Calculated properties

Compound, Case, Functional, Remark, Result
gaseous ReO2(NMe2), name: (dimethylamido)dioxorhenium, binary-encounter-Bethe (BEB) theory on G0W0 levels//ωB97X-D3(BJ), not checked against measurements, peak electron-impact total ionization cross section (TICS) 16.2 Å²; electron energy E_max at peak ionization cross section 80 eV
gaseous Sn(allyl), name: (allyl)tin, binary-encounter-Bethe (BEB) theory on Hartree-Fock orbitals with an ωB97M-V threshold, this method missed its lab check, peak electron-impact total ionization cross section (TICS) 12.5 Å²
gaseous MoBr(CO), name: bromo(carbonyl)molybdenum, binary-encounter-Bethe (BEB) theory on G0W0 levels//ωB97X-D3(BJ), not checked against measurements, peak electron-impact total ionization cross section (TICS) 13.5 Å²; electron energy E_max at peak ionization cross section 66 eV
gaseous GaMe3(py), name: trimethyl(pyridine)gallium, binary-encounter-Bethe (BEB) theory on Hartree-Fock orbitals with an ωB97M-V threshold, this method missed its lab check, peak electron-impact total ionization cross section (TICS) 24.0 Å²